Simulation summary

[MACE-MPA-0 (machine-learned potential)] cubic PtRh in Pm-3m, cubic: volume = 16 Å3/atom
[r2SCAN+rVV10] rhombohedral Al2ScCNO in R-3m, rhombohedral, -1.5% uniaxial strain parallel to [11-20]: volume = 11 Å3/atom
[r2SCAN-L] rhombohedral Mo4Nb in R-3m, rhombohedral: volume = 16 Å3/atom
[rev-vdW-DF2] hexagonal ZrSe2 in P6_3/mmc, hexagonal: volume = 25 Å3/atom
[r²SCAN] tetragonal Al3Cu3NbTa in P4mm, tetragonal: volume = 15 Å3/atom
[r²SCAN] rhombohedral InB4As2P3 in R3m, rhombohedral: volume = 15 Å3/atom
[MS-B86bl] hexagonal Ga5Au in P-62m, hexagonal: volume = 18 Å3/atom
[PET-MAD-S 1.6+D3(BJ) (machine-learned potential)] rhombohedral AlGa7As7Sb in R3m, rhombohedral: volume = 23 Å3/atom
[GAM] cubic MgO2, biaxially strained by -1.5% in the (001) plane: volume = 10 Å3/atom
[r²SCAN] ZrPtCoZn in I-4m2: volume = 15 Å3/atom
[LDA] tetragonal OsB in I4_1md, tetragonal: volume = 10 Å3/atom
[HSE06] hexagonal CuLi2As in P6_3/mmc, hexagonal: volume = 15 Å3/atom